Simulation summary

Within r²SCAN, rhombohedral Ca2Y2In3 (R-3m) is found to have a volume-normalised absorption cross-section of a small spherical particle in water over 400–700 nm of 20 μm²/μm³ and a volume-normalised absorption cross-section of a small spherical particle in water over 700–1350 nm of 5.9 μm²/μm³. Within r²SCAN, tetragonal SrPd2GaSb (P4/nmm) is found to have a volume-normalised absorption cross-section of a small spherical particle in water over 400–700 nm of 34 μm²/μm³ and a volume-normalised absorption cross-section of a small spherical particle in water over 700–1350 nm of 6.1 μm²/μm³. Within r²SCAN, Ca4MgB3N6 (Im-3m) is found to have a volume-normalised absorption cross-section of a small spherical particle in water over 400–700 nm of 2.6 μm²/μm³ and a volume-normalised absorption cross-section of a small spherical particle in water over 700–1350 nm of 19 μm²/μm³. Within r²SCAN, tetragonal Nb5Ga3 (I4/mcm) is found to have a volume-normalised absorption cross-section of a small spherical particle in water over 400–700 nm of 11 μm²/μm³ and a volume-normalised absorption cross-section of a small spherical particle in water over 700–1350 nm of 4.4 μm²/μm³. Within r²SCAN, Ca4MgZnGa2 (R-3m) is found to have a volume-normalised absorption cross-section of a small spherical particle in water over 400–700 nm of 22 μm²/μm³ and a volume-normalised absorption cross-section of a small spherical particle in water over 700–1350 nm of 7.5 μm²/μm³. Within r²SCAN, rhombohedral SrMgPd4Sb2 (R-3m) is found to have a volume-normalised absorption cross-section of a small spherical particle in water over 400–700 nm of 27 μm²/μm³ and a volume-normalised absorption cross-section of a small spherical particle in water over 700–1350 nm of 6.1 μm²/μm³. orthorhombic ordered PdGe0.5Si0.5 (Pmn2_1) was studied in r²SCAN, where its volume-normalised absorption cross-section of a small spherical particle in water over 400–700 nm equals 14 μm²/μm³ and its volume-normalised absorption cross-section of a small spherical particle in water over 700–1350 nm equals 6.7 μm²/μm³. La4AgGeO (Cmcm) was studied in r²SCAN, where its volume-normalised absorption cross-section of a small spherical particle in water over 400–700 nm equals 22 μm²/μm³ and its volume-normalised absorption cross-section of a small spherical particle in water over 700–1350 nm equals 6.0 μm²/μm³. HfPdAg (C2/m) was studied in r²SCAN, where its volume-normalised absorption cross-section of a small spherical particle in water over 400–700 nm equals 11 μm²/μm³ and its volume-normalised absorption cross-section of a small spherical particle in water over 700–1350 nm equals 7.3 μm²/μm³. tetragonal Ba2Pt4In3Sn (P-4m2) was studied in r²SCAN, where its volume-normalised absorption cross-section of a small spherical particle in water over 400–700 nm equals 28 μm²/μm³ and its volume-normalised absorption cross-section of a small spherical particle in water over 700–1350 nm equals 5.0 μm²/μm³. SrPdSi2 (Cmcm) was studied in r²SCAN, where its volume-normalised absorption cross-section of a small spherical particle in water over 400–700 nm equals 24 μm²/μm³ and its volume-normalised absorption cross-section of a small spherical particle in water over 700–1350 nm equals 8.8 μm²/μm³. Within r²SCAN, orthorhombic CaLa3Pt2 (Pmc2_1) is found to have a volume-normalised absorption cross-section of a small spherical particle in water over 400–700 nm of 26 μm²/μm³ and a volume-normalised absorption cross-section of a small spherical particle in water over 700–1350 nm of 6.3 μm²/μm³.